{"formula": "Sr2Pd4ZnGe3", "sg": "#115", "xc": "hybrid DFT (HSE06)", "energy of formation [eV per atom]": -0.77}
{"formula": "SrY2Se2S2", "sg": "#10", "case": "1/1 superlattice", "xc": "DFT (r2SCAN)", "energy of formation [eV per atom]": -2.34}
{"formula": "Ca2Pd2Ga", "sg": "#43", "xc": "DFT (r2SCAN)", "energy of formation [eV per atom]": -0.79}
{"formula": "TaNbIr6", "sg": "#187", "case": "1/1 superlattice", "xc": "PET-OMat-S (machine-learned potential)", "energy of formation [eV per atom]": -0.64}
{"formula": "BeHgSi2As4", "sg": "#82", "xc": "rSCAN", "remark": "doubtful: it includes the strain energy of another functional's geometry", "energy of formation [eV per atom]": -0.14}
{"formula": "TiNi2SiGe", "sg": "#107", "case": "1/1 superlattice", "xc": "DFT-LDA", "remark": "doubtful: it includes the strain energy of another functional's geometry", "energy of formation [eV per atom]": -0.57}
{"formula": "SrNi3", "sg": "#166", "xc": "MS-PBEl", "remark": "doubtful: it includes the strain energy of another functional's geometry", "energy of formation [eV per atom]": 0.04}
{"formula": "SrInBi2", "sg": "P4/mmm", "xc": "DFT-LDA", "remark": "doubtful: it includes the strain energy of another functional's geometry", "energy of formation [eV per atom]": -0.48}